[r²SCAN] Rh [Fm-3m, #225], interstitial H (H(i)) diffusion, path: the lowest for long-range travel (remark: the same calculation in PBEsol missed its lab check): minimum eigenvalue of ΔP_ij = P_ij(saddle) − ⟨P_ij(ground state)⟩, averaged over orientations, P being the elastic dipole tensor (positive for expansion) = -0.7 eV, middle eigenvalue of ΔP = P_saddle − ⟨P_ground state⟩, with ⟨ ⟩ the average over orientations (positive for lattice expansion) = 3.8 eV, largest principal value of the saddle-point elastic dipole tensor relative to the orientationally averaged ground-state dipole tensor (positive for lattice expansion) = 3.8 eV
[RPBE//rev-vdW-DF2] reaction CN* → C* + N* on Si-terminated ZrSi2(021) (axes c < a < b) (remark: not checked against measurements): ΔE_rxn (species adsorbed separately) = -0.61 eV
[r²SCAN+rVV10] H2S adsorbed on bare tetragonal W2N(001), of the β-Mo2N type, coverage 0.68 per nm², intact (remark: the clean slab may have lower forms; the surface is metastable, as it has a lower form; at best metastable, as a reacted form is lower in r2SCAN+rVV10; a bond of the surface opens): adsorbate net charge from Bader analysis = 0.02 e, work function change upon adsorption = -0.22 eV
[PBE0-D3(BJ)/SMD//B3LYP-D4] aqueous oxidation of the Si-As bond of SiH2(OH)-AsH2 (a cluster model of arsenic-doped silicon) by peracetic acid, 3 more waters included explicitly, 1 mol dm⁻³ etchant, oxidation proceeds stepwise (remark: this method missed its lab check; B3LYP-D4 and ωB97M-V disagree, so the saddle may be misplaced): Gibbs free energy of activation ΔG‡ at 25 °C for the greatest climb from the reactants or any previously reached minimum = 73.3 kJ mol⁻¹, log10 k (Eyring, per bond, k in s⁻¹, 25 °C, 1 M etchant) = 0.0